Calculated properties

According to optB88-vdW on rev-vdW-DF2 geometries, an ordered monolayer of the phosphonic acid C18H39O3P (R-PO(OH)2 → RPO3H* + H*, R = octadecyl, H* on a surface anion) on bare hexagonal La2O3(0001) (remark: this kind of calculation missed its lab check; at one density or more, protons moved, so the layer isn't quite the equation's product; at one density or more, includes a rearrangement of the surface) has a molecular areal density of lowest energy per molecule (candidates 2.99, 3.74 and 4.99) of 2.99 molecules/nm². According to BEEF-vdW on rev-vdW-DF2 geometries, an ordered monolayer of the thiol C11H25NS (R-SH → RS* + ½ H2, R = 11-aminoundecyl) on clean silver (111) surface (remark: this kind of calculation missed its lab check; without the metal adatoms that real thiolates bind) has a molecular areal density of lowest energy per molecule (candidates 3.97, 4.63 and 5.56) of 4.63 molecules/nm². According to r2SCAN+rVV10 on rev-vdW-DF2 geometries, an ordered monolayer of the phosphonic acid C11H26NO3P (R-PO(OH)2 → RPO3H* + ½ H2, R = 11-aminoundecyl) on clean molybdenum (110) surface (remark: this kind of calculation missed its lab check) has a molecular areal density of lowest energy per molecule (candidates 3.58, 4.09 and 4.77) of 4.77 molecules/nm². According to optB88-vdW on rev-vdW-DF2 geometries, an ordered monolayer of the amine C8H19N (R-NH2 → RNH2*, R = octyl) on bare β-Mo2N(001) (remark: this kind of calculation missed its lab check; r2SCAN+rVV10's magnetism here may be an artefact) has a more stable of the coverages 3.69 and 5.54 by energy per molecule of 3.69 molecules/nm².